Computed values

monoclinic Fe2Pd8Sb(110) surface (C2/m), film 7.6 angstroms in thickness | hybrid DFT (HSE06) (remark: doubtful: it includes the strain energy of another functional's geometry) | surface energy γ 1.44 J m⁻²
hexagonal CsRbSe4Y2(11-20) surface (P-6m2), film 8.4 angstroms in thickness | hybrid DFT (HSE06) | surface energy γ 0.47 J m⁻²
orthorhombic Pt2W(001) surface (Cmcm), film 6.8 angstroms in thickness | r2SCAN+SOC | surface energy γ 2.08 J m⁻²
CdZnO2 (Pna21), (010) surface, 13.7 Å film | DFT (LDA) (remark: doubtful: it includes the strain energy of another functional's geometry) | surface energy γ 1.08 J m⁻²
tetragonal PV(100) surface (I41md), film 14.1 angstroms in thickness | CHGNet 0.3.0 (machine-learned potential) | surface energy γ 1.59 J m⁻²
Ca2FeReO6 (P21/c), (010) surface, 8.3 Å film | PET-OMat-S (machine-learned potential) | surface energy γ 1.00 J m⁻²
orthorhombic Cd2HgSeTe2(010) surface (Cmc21), film 11.7 angstroms in thickness | hybrid DFT (HSE06) | surface energy γ 0.17 J m⁻²
hexagonal CuSe2(0001) surface (P63/mmc), film 9.7 angstroms in thickness | r2SCAN+rVV10 | surface energy γ 0.78 J m⁻²
rhombohedral Cu2Ge2Ni3(10-11) surface (R-3m), film 10.1 angstroms in thickness | DFT-PBEsol | surface energy γ 1.96 J m⁻²
GeSi5C2 (P3m1), (11-20) surface, 5.0 Å film | DFT-PBEsol | surface energy γ 0.95 J m⁻²
monoclinic Al2As5B2In(010) surface (Cm), film 7.5 angstroms in thickness | HISS (remark: doubtful: it includes the strain energy of another functional's geometry) | surface energy γ 0.70 J m⁻²
trigonal Ag2Mg3Rh(10-10) surface (P-3m1), film 7.8 angstroms in thickness | HISS (remark: doubtful: it includes the strain energy of another functional's geometry) | surface energy γ 1.24 J m⁻²